| compound | space group | functional | remark | result |
|---|---|---|---|---|
| nickel oxide Ni5O8 | R-3m | r2SCAN+U | without scattering by spins | a-axis lattice thermal conductivity κ_lat at 300 K (r2SCAN+U, phonon BTE) 39.07 W/(m K); b-axis κL at 300 K from the phonon BTE with r2SCAN+U 39.07 W/(m K); c-axis lattice thermal conductivity at 300 K from the Boltzmann transport equation with r2SCAN+U 12.61 W/(m K); phonon thermal conductivity κph in the direction where it is highest, from the Boltzmann equation with r2SCAN+U at 300 K 39.07 W/(m K); average lattice thermal conductivity of the isotopically pure crystal at 300 K (BTE, r2SCAN+U) 31.38 W/(m K) |
| Si(CN2)2 | Pn-3m | DFT-HSE06 | - | formation energy -0.16 eV atom⁻¹ |
| Sr4Ir6O19 | I23 | DFT-r2SCAN | - | K0 112 GPa |
| Sc-Ga compound ScGa2 | Imma | DFT-r2SCAN | - | magnetization M 0.00 μ_B/atom |